Calculated properties

Q: What does PBEsol give for cubic strontium stannate in Pm-3m, No. 221?
A: The lowest optical phonon at the zone centre (negative if imaginary) is 60.26 cm⁻¹, the mean electronic relative permittivity is 4.304, the long-wavelength refractive index (mean over directions) is 2.075 and the birefringence (extraordinary less ordinary index) is 0.000.

Task: estimate the PBEsol result for HfSi7C8 in P3m1, No. 156.
Answer: hole mass (harmonic mean over directions) 0.824 m_e

Q: What does PBE+D3(BJ) give for WVS2Se2 in P-6m2, No. 187?
A: The formation energy is -0.81 eV per atom.

Task: estimate the PBE result for ZnMg in P6_3/mmc, No. 194 (uniaxial [0001] strain of +2.4%) (remark: doubtful).
Answer: energy relative to the unstrained cell 1.067 meV/atom

Q: What does PBE give for NbTa in Cmmm, No. 65?
A: The volume is 18.3 Å³ per atom.

Q: What does PET-OMat-S (machine-learned potential) give for RuW3N4 in P3m1, No. 156?
A: The formation energy is -0.05 eV per atom.

Q: What does PET-MAD-S 1.6 (machine-learned potential) give for WMoReS9 in P3m1, No. 156?
A: The lowest optical phonon at the zone centre (negative if imaginary) is -63.61 cm⁻¹.

Task: estimate the PBEsol result for RuMo in P4/mmm, No. 123.
Answer: density of states within about 0.2 eV of the Fermi level 1.037 states/eV per atom and mean Fermi velocity 6.128 10⁵ m/s